DFT results

DFT-HSE06 run on Nb₄W₂PtCu in #166 finished: ΔE_f = -0.02 eV/atom
DFT (LDA) run on In₃AsS₃ in #8 (remark: doubtful: it includes the strain energy of another functional's geometry) finished: ΔE_f = -0.46 eV/atom